DFT results

Calculations on NpRb3Se4 in P2/c with r²SCAN+rVV10 yield a 4p-projected electron count per Rb site in the occupied bands of 6.0, a Rb 4p-band center vs. VBM (occupied states) of -10.41 eV, a 6d-projected electron count per Np site in the occupied bands of 2.5, a 5f-projected electron count per Np site in the occupied bands of 3.9, a Np 5f-band center vs. VBM (occupied states) of -0.88 eV and a 4p-projected electron count per Se site in the occupied bands of 4.7.
With r2SCAN meta-GGA, we obtain for Na6O5PBr in F-43m an EFG Vzz (Na) of 2.53 ×10²¹ V/m², an asymmetry parameter of the electric field gradient at Na of 0.18, a magnitude of the Na quadrupole coupling constant of 6.37 MHz, a highest-frequency Na NQR line of 3.20 MHz, an EFG Vzz (P) of 0.00 ×10²¹ V/m² and an EFG Vzz (Br) of 0.00 ×10²¹ V/m².
Calculations on Tl3GeTe3 in P-1 with r²SCAN+rVV10 yield a mean Bader basin volume V_Bader of Tl of 31.9 Å³, a mean Bader basin volume V_Bader of Ge of 18.9 Å³ and a mean Bader basin volume V_Bader of Te of 40.6 Å³.
With r²SCAN+rVV10, we obtain for La6As5P in C2/m a shortest La–P bond length of 3.05 Å and a shortest La–As bond length of 3.07 Å.